Simulation summary

Within r2SCAN-D4//ωB97X-D3(BJ), the gas-phase protolysis Ti(CH3)2Cp2 + CH3OH → Ti(CH3O)(CH3)Cp2 + CH4 (remark: the same calculation in ωB97M-V missed its lab check on activation energies) is found to have an enthalpic barrier at 298 K from infinitely separated reactants along the singlet reaction path of 45.9 kJ/mol.
the gas-phase protolysis Mo(CH2CHCH2)Cp(CO)2 + HN(CH3)2 → Mo(N(CH3)2)Cp(CO)2 + CH3CHCH2 was studied in ωB97M-V//ωB97X-D3(BJ) (remark: this method missed its lab check on activation energies), where its enthalpic barrier at 298 K from infinitely separated reactants along the singlet reaction path equals 109.1 kJ/mol.
the gas-phase protolysis WH2(CH3)4 + H2 → WH3(CH3)3 + CH4 was studied in r2SCAN-D4//ωB97X-D3(BJ) (remark: the same calculation in ωB97M-V missed its lab check on activation energies), where its enthalpic barrier at 298 K from infinitely separated reactants along the singlet reaction path equals 48.3 kJ/mol.
Within PW6B95-D3(BJ)//ωB97X-D3(BJ), the protonolysis reaction MoCl4(g) + CH3CH2OH(g) → Mo(CH3CH2O)Cl3(g) + HCl(g) (remark: the same calculation in ωB97M-V missed its lab check on activation energies; the saddle lies below the separated products) is found to have a TS enthalpy relative to isolated reactants (triplet surface, T = 298 K) of -3.1 kJ/mol.
the protonolysis reaction WH3Cl3(g) + H2(g) → WH4Cl2(g) + HCl(g) was studied in CCSD(T)//ωB97X-D3(BJ) (remark: the same calculation in ωB97M-V missed its lab check on activation energies; a lower saddle may exist; its basis overbinds saddles with such heavy atoms, so the barrier is probably too low), where its enthalpic barrier at 298 K from infinitely separated reactants along the singlet reaction path equals 124.9 kJ/mol.
Within CCSD(T)//ωB97X-D3(BJ), the gas-phase silylation IrCl3 + SiHCl3 → Ir(SiCl3)Cl2 + HCl (remark: not checked against measurements; strong spin-orbit coupling is left out; its basis overbinds saddles with such heavy atoms, so the barrier is probably too low) is found to have a TS enthalpy relative to isolated reactants (triplet surface, T = 298 K) of -47.5 kJ/mol.
the vapor-phase ligand metathesis of Al(CH3)2Cl with SiH2I2 giving Al(CH3)2I and SiH2ClI was studied in PBE0-D3(BJ)//ωB97X-D3(BJ) (remark: not checked against measurements), where its enthalpic barrier at 298 K from infinitely separated reactants along the singlet reaction path equals 30.4 kJ/mol.
the gas-phase protolysis MoOCl3I + HI → MoOCl2I2 + HCl was studied in PBE0-D3(BJ)//ωB97X-D3(BJ) (remark: the same calculation in ωB97M-V missed its lab check on activation energies), where its enthalpic barrier at 298 K from infinitely separated reactants along the singlet reaction path equals 34.4 kJ/mol.